Simulation summary

r²SCAN+rVV10 with HSE06 band edges gives F on S's site in GeAsS in Pnna (remark: further charges may be stable) an emission width at 300 K (hole capture at charge -1) of 0.44 eV. HSE06 hybrid DFT predicts that the (101) surface of roquesite (CuInS2) (outermost layer S, subsurface In, from the bulk band edges) has an ionization energy of 5.89 eV. In experiments on CuInS2 (I-42d), the ionisation energy is 5.05 eV. r2SCAN meta-GGA predicts that the Zr5Sn3Se (0001) surface in P63/mcm, hexagonal (outermost layer Zr3Sn3, subsurface Zr2Se) has a work function of 3.89 eV. r²SCAN with HSE06 band edges predicts that Al on Ge's site in orthorhombic ZnGeN2 in Pna21 (in equilibrium with the phases into which the crystal would decompose) (remark: further charges may be stable) has a formation energy with Fermi level at valence band top (charge 0) of 2.24 eV and a formation energy with Fermi level at valence band top (charge -1) of 2.52 eV.